First-principles data

With DFT (LDA), we obtain for a neutral missing molybdenum atom (V(Mo)) in hexagonal Sn2Mo (space group P6_222) (calculated in a cell of 27 atoms) a mean outward NN displacement Δr around the defect of -0.017 Å and a max. displacement of host atoms of 0.073 Å.
Calculations on a neutral missing lithium atom (V(Li)) in trigonal lithium aluminum disulfide (LiAlS2) (space group P3m1) (calculated in a cell of 36 atoms) with DFT-PBE yield a mean outward NN displacement Δr around the defect of -0.178 Å and a max. displacement of host atoms of 0.197 Å.
Calculations on a neutral nitrogen-on-phosphorus antisite defect (N(P)) (site 1 of 2) in trigonal Al6P5N (space group P31m) (calculated in a cell of 36 atoms) with DFT-PBE yield a mean outward NN displacement Δr around the defect of -0.332 Å and a max. displacement of host atoms of 0.343 Å.
Calculations on a neutral In vacancy (site 2 of 4) in In2AlN3 (space group P3m1) (36-atom cell) with DFT-PBE yield a mean outward NN displacement Δr around the defect of 0.154 Å and a max. displacement of host atoms of 0.250 Å.
Calculations on a neutral Ge vacancy (site 2 of 2) in Ge2SSe (space group Cm) (36-atom cell) with DFT-PBEsol yield a mean outward NN displacement Δr around the defect of 0.083 Å and a max. displacement of host atoms of 0.233 Å.
Calculations on a neutral missing oxygen atom (V(O)) (site 2 of 2) in tetragonal barium zirconate (BaZrO3) (space group P4/mmm) (+1.5% biaxial strain in the (001) plane, 30-atom supercell) with DFT-PBE yield a mean outward NN displacement Δr around the defect of 0.032 Å and a max. displacement of host atoms of 0.127 Å.
With DFT-PBE, we obtain for a neutral zirconium-on-silicon antisite defect (Zr(Si)) (site 2 of 2) in monoclinic ZrSnGe2Si2N8 (space group Pm) (calculated in a cell of 28 atoms) a mean outward NN displacement Δr around the defect of 0.228 Å and a max. displacement of host atoms of 0.418 Å.
With DFT-PBE, we obtain for a neutral sulfur-on-selenium antisite defect (S(Se)) in triclinic Pb4SSeTe2 (space group P-1) (calculated in a cell of 32 atoms) a mean outward NN displacement Δr around the defect of -0.062 Å and a max. displacement of host atoms of 0.069 Å.
Calculations on a neutral missing silicon atom (V(Si)) (site 2 of 6) in triclinic Si6C5Ge (space group P1) (calculated in a cell of 36 atoms) with DFT-PBEsol yield a mean outward NN displacement Δr around the defect of 0.281 Å and a max. displacement of host atoms of 0.293 Å.
Calculations on a neutral missing copper atom (V(Cu)) in tetragonal CuCoHf2 (space group P4/mmm) (calculated in a cell of 32 atoms) with DFT-PBEsol yield a mean outward NN displacement Δr around the defect of -0.062 Å and a max. displacement of host atoms of 0.062 Å.
With DFT-PBE, we obtain for the neutral vacancy (V(Ge)) in germanium (Ge) (calculated in a cell of 32 atoms) a mean outward NN displacement Δr around the defect of -0.210 Å and a max. displacement of host atoms of 0.210 Å.
Calculations on a neutral missing silicon atom (V(Si)) (site 5 of 6) in rhombohedral ordered Ge0.4Si0.6 (space group R3m) (calculated in a cell of 40 atoms) with DFT-PBE yield a mean outward NN displacement Δr around the defect of -0.153 Å and a max. displacement of host atoms of 0.520 Å.
With DFT-PBE, we obtain for a neutral aluminum-on-yttrium antisite defect (Al(Y)) (site 2 of 2) in monoclinic AlSc2YN4 (space group P2) (calculated in a cell of 32 atoms) a mean outward NN displacement Δr around the defect of -0.119 Å and a max. displacement of host atoms of 0.647 Å.
With r2SCAN+D3(BJ), we obtain for a neutral Ta-on-Zr antisite in TaZrS4 (space group P2/m) (24-atom cell) a mean outward NN displacement Δr around the defect of -0.059 Å and a max. displacement of host atoms of 0.122 Å.
Calculations on a neutral missing platinum atom (V(Pt)) in cubic Ga7Pt3 (space group Im-3m) (calculated in a cell of 40 atoms) with DFT-PBEsol yield a mean outward NN displacement Δr around the defect of -0.105 Å and a max. displacement of host atoms of 0.146 Å.
Calculations on a neutral missing silicon atom (V(Si)) (site 4 of 5) in monoclinic ordered Si2.5Ge1.5C (space group Cm) (calculated in a cell of 30 atoms) with DFT-r2SCAN (remark: doubtful: a label or description may not fit the structure that was computed) yield a mean outward NN displacement Δr around the defect of 0.119 Å.
With DFT-PBE, we obtain for a neutral missing sulfur atom (V(S)) (next to 6 Mg) in cubic ordered Mg0.75Zn0.25S (space group Pm-3m) (calculated in a cell of 32 atoms) a mean outward NN displacement Δr around the defect of 0.020 Å and a max. displacement of host atoms of 0.028 Å.
With DFT-PBEsol, we obtain for a neutral missing aluminum atom (V(Al)) in monoclinic ordered Ga0.5Al0.5As (space group P2/m) (calculated in a cell of 32 atoms) a mean outward NN displacement Δr around the defect of -0.048 Å and a max. displacement of host atoms of 0.670 Å.
Calculations on a neutral aluminum-on-calcium antisite defect (Al(Ca)) in orthorhombic ordered Ba0.5Ca0.5Al2 (space group Pmmm) (calculated in a cell of 24 atoms) with DFT-PBE yield a mean outward NN displacement Δr around the defect of 0.242 Å and a max. displacement of host atoms of 0.866 Å.
With DFT-r2SCAN, we obtain for a neutral missing tantalum atom (V(Ta)) in rhombohedral TaSiC2 (space group R3m) (calculated in a cell of 28 atoms) a mean outward NN displacement Δr around the defect of 0.093 Å and a max. displacement of host atoms of 0.096 Å.
With DFT-r2SCAN, we obtain for a neutral missing phosphorus atom (V(P)) (site 1 of 3) in monoclinic AlInPAs (space group Pm) (calculated in a cell of 24 atoms) a mean outward NN displacement Δr around the defect of -0.060 Å and a max. displacement of host atoms of 0.776 Å.
Calculations on a neutral missing ruthenium atom (V(Ru)) (site 2 of 2) in hexagonal ordered W0.5Mo0.5Ru3 (space group P-6m2) (calculated in a cell of 24 atoms) with DFT-PBEsol yield a mean outward NN displacement Δr around the defect of -0.013 Å and a max. displacement of host atoms of 0.041 Å.
With r2SCAN+D3(BJ), we obtain for a neutral missing selenium atom (V(Se)) in monoclinic SnGeS2Se2 (space group C2/m) (calculated in a cell of 36 atoms) a mean outward NN displacement Δr around the defect of 0.242 Å and a max. displacement of host atoms of 0.348 Å.
Calculations on a neutral Ru vacancy (next to 1 Ge, 6 Ru and 6 Si) in Ru4GeSi3 (space group R3) (32-atom cell) with DFT-r2SCAN yield a mean outward NN displacement Δr around the defect of -0.058 Å and a max. displacement of host atoms of 0.210 Å.